Calculated properties

## intermetallic CaBi2(001) (space group Cmcm), 9.0 Å thick layer
rSCAN results
remark: doubtful: it includes the strain energy of another functional's geometry
surface energy: 0.46 J m⁻²

## intermetallic VCo2Al(110) (space group Fm-3m), 8.0 Å thick layer
r2SCAN results
remark: doubtful: it includes the strain energy of another functional's geometry
surface energy: 2.69 J m⁻²

## MgNiTe4 (magnesium nickel telluride) (space group P21/c), (001) slab, 13.4 Å thick layer
PBEsol results
surface energy: 0.28 J m⁻²

## ScGe (scandium germanide) (space group Cmcm), (001) slab, 9.3 Å thick layer
PET-OMat-S (machine-learned potential) results
surface energy: 1.16 J m⁻²

## corundum-type In2O3(0001) (space group R-3c), 14.6 Å thick layer
revPBE+D3(BJ) results
remark: doubtful: it includes the strain energy of another functional's geometry
surface energy: 1.54 J m⁻²

## intermetallic PtCu4(001) (space group Immm), 6.6 Å thick layer
LDA results
remark: doubtful: it includes the strain energy of another functional's geometry
surface energy: 2.56 J m⁻²

## MnP-type CoAs(001), 5.9 Å thick layer
PBE results
surface energy: 1.06 J m⁻²

## ordered InP0.6Sb0.4(100) (space group I-4m2), 6.5 Å thick layer
r2SCAN results
remark: doubtful: it includes the strain energy of another functional's geometry
surface energy: 0.59 J m⁻²

## NbTaC (niobium tantalum carbide) (space group P3m1), (11-20) slab, 4.7 Å thick layer
PET-OMat-S (machine-learned potential) results
surface energy: 3.06 J m⁻²

## cubic CdF2(111), 15.9 Å thick layer
PET-MAD-S 1.6+D3(BJ) (machine-learned potential) results
surface energy: 0.62 J m⁻²

## TiVO4 (titanium vanadium oxide) (space group P-421m), (100) slab, 9.1 Å thick layer
MACE-MPA-0 (machine-learned potential) results
surface energy: 0.60 J m⁻²

## CoAs2 (cobalt arsenide) (space group P21/c), (010) slab, 8.7 Å thick layer
r²SCAN+rVV10 results
remark: doubtful: it includes the strain energy of another functional's geometry
surface energy: 1.61 J m⁻²

## rock-salt PbSe (space group Fm-3m), (001) surface, 9.2 Å film
PW91 results
surface energy: 0.23 J m⁻²

## alpha-quartz GeO2 (space group P3221), (0001) surface, 15.2 Å film
PBEsol results
surface energy: 0.60 J m⁻²

## 4H-ZnSe(10-10), 6.9 Å thick layer
LDA results
remark: doubtful: it includes the strain energy of another functional's geometry
surface energy: 0.63 J m⁻²
experimental value: ZnSe (F-43m): surface energy = 0.6 J/m² ((110) face, fracture energy, fracture experiments)

## ScVNO(11-20) (space group R3m), 9.0 Å thick layer
PBEsol results
remark: doubtful
surface energy: 2.14 J m⁻²

## ordered Cd0.5Zn0.5Se(11-20) (space group P3m1), 6.2 Å thick layer
PBE results
remark: doubtful: it includes the strain energy of another functional's geometry
surface energy: 0.31 J m⁻²

## intermetallic AlIr(11-20) (space group R-3m), 7.0 Å thick layer
LDA results
surface energy: 2.46 J m⁻²

## TiPdSi2 (space group P21/m), (001) surface, 13.7 Å film
PBE results
remark: doubtful: it includes the strain energy of another functional's geometry
surface energy: 1.81 J m⁻²

## RbC2N3(010) (space group Pbcm), 9.8 Å thick layer
PET-MAD-S 1.6 (machine-learned potential) results
surface energy: 0.14 J m⁻²

## Nb2SC (space group Imm2), (010) surface, 4.8 Å film
PET-MAD-S 1.6 (machine-learned potential) results
surface energy: 2.38 J m⁻²

## MnP-type NiSi (space group Pnma), (100) surface, 7.7 Å film
PBEsol results
surface energy: 2.44 J m⁻²

## In2Sb2SeTe5(010) (space group Cm), 6.4 Å thick layer
PET-OMat-S (machine-learned potential) results
surface energy: 0.24 J m⁻²

## TaNbSi (tantalum niobium silicide) (space group P3m1), (11-20) slab, 5.0 Å thick layer
PBE results
surface energy: 1.90 J m⁻²